| formula | space group | case | theory | result |
|---|---|---|---|---|
| monoclinic C3 Mo2 Y2 | C2/m | - | GGA-PBEsol | electronic DOS in a window of about ±0.2 eV centered on the Fermi energy 0.300 states/eV per atom |
| BaMgIn3 | I-4m2 | - | LDA (VWN) | electronic DOS in a window of about ±0.2 eV centered on the Fermi energy 0.341 states/eV per atom |
| orthorhombic Fe1 Ge1 Mn1 | Pmmn | at 4 GPa | HSE | electronic DOS in a window of about ±0.2 eV centered on the Fermi energy 0.440 states/eV per atom; near-EF spin polarization -28.26 %; largest single-site spin moment (m_max) 4.155 μ_B |
| monoclinic C1 Se2 Ti6 | C2/m | -3.6% biaxial strain in the (001) plane, other dimensions held | r²SCAN | electronic DOS in a window of about ±0.2 eV centered on the Fermi energy 0.573 states/eV per atom; strain energy per atom 44.12 meV per atom; mean in-plane stress σ∥ (positive = tensile) -14.37 GPa |
| hexagonal Co1 Ge1 Ti1 | P-62m | +0.8% uniaxial strain along [0001] | r²SCAN | electronic DOS in a window of about ±0.2 eV centered on the Fermi energy 0.615 states/eV per atom; near-EF spin polarization 17.21 %; largest single-site spin moment (m_max) 0.541 μ_B |
| tetragonal Fe1 Ga5 U1 | P4/mmm | +1% uniaxial strain along [110] | GGA-PBEsol | electronic DOS in a window of about ±0.2 eV centered on the Fermi energy 0.875 states/eV per atom; near-EF spin polarization 3.20 %; largest single-site spin moment (m_max) 1.216 μ_B; strain energy per atom 0.805 meV per atom; uniaxial stress σ (positive in tension) 1.509 GPa |
| Sc2FeCo3 | R-3m | - | PBEsol+SOC | electronic DOS in a window of about ±0.2 eV centered on the Fermi energy 1.177 states/eV per atom; largest single-site spin moment (m_max) 1.843 μ_B; max. abs. orbital moment on a single atom 0.041 μ_B |
| UPtSn | P-62m | - | BLYP+SOC | electronic DOS in a window of about ±0.2 eV centered on the Fermi energy 1.808 states/eV per atom; largest single-site spin moment (m_max) 2.003 μ_B; max. abs. orbital moment on a single atom 2.447 μ_B |